Calculated properties

We ran r2SCAN on IrOF (Pmn21) and found that its magnetization M is 0.0 μB per atom.

We ran r2SCAN on Ba2GaTaO6 (Cmcm) and found that its magnetization M is 0.0 μB per atom.

We ran r2SCAN on Zr₅Sb₃S (P6₃/mcm) and found that its magnetization M is 0.0 μB per atom.

We ran r2SCAN+U+rVV10 on Ti₂MnRbO₆ (C2/m) and found that its magnetization M is 0.0 μB per atom.

When SnK₂O₃ (Cmcm) is calculated with r2SCAN, the magnetization M is 0.0 μB per atom.

When SnAuNa (Pnma) is calculated with r2SCAN, the magnetization M is 0.0 μB per atom.

We ran r2SCAN+rVV10 on FeAsTe (P2₁/c) and found that its magnetization M is 0.0 μB per atom.

We ran r2SCAN+rVV10 on InRbTeSe (Imm2) and found that its magnetization M is 0.0 μB per atom.

We ran r2SCAN on Li₃BO₃ (P6₃/m) and found that its magnetization M is 0.0 μB per atom.

We ran r2SCAN on KNaHfO3 (C2/c) and found that its magnetization M is 0.0 μB per atom.

We ran r2SCAN+U+rVV10 on Mn2CrBr2Cl4 (Pnnm) and found that its magnetization M is 0.0 μB per atom.

When IrSrBaH₅ (P4/nmm) is calculated with r2SCAN, the magnetization M is 0.0 μB per atom.

We ran r2SCAN+D4 on HSF (P4̄) and found that its magnetization M is 0.0 μB per atom.

We ran r2SCAN on OsHfSi (P2₁/m) and found that its magnetization M is 0.0 μB per atom.

We ran r2SCAN on BaAgF₅ (P1̄) and found that its magnetization M is 0.0 μB per atom.

When anticotunnite Mg₂Si is calculated with r2SCAN, the magnetization M is 0.0 μB per atom.

We ran PBE on Hf₂BN (Cmcm) and found that its magnetization M is 0.0 μB per atom.

We ran PBE on Mo₄GaTe₄Se₄ (F4̄3m) and found that its magnetization M is 0.1 μB per atom.

We ran PBE on monoclinic BiVO4 (C2/c) and found that its magnetization M is 0.0 μB per atom.

When LuPS (P4/nmm) is calculated with r2SCAN, the magnetization M is 0.0 μB per atom.

When OsFe₃Sb₈ (P2/m) is calculated with r2SCAN (remark: the magnetic order is undecided), the magnetization M is 0.0 μB per atom.

We ran r2SCAN+U on FeGe₃O₈ (Pmmm) and found that its magnetization M is 0.3 μB per atom.

When ReSr₂RbO₆ (P1̄) is calculated with r2SCAN, the magnetization M is 0.0 μB per atom.

We ran PBE on MoO₂Cl₂ (Pnma) and found that its magnetization M is 0.0 μB per atom.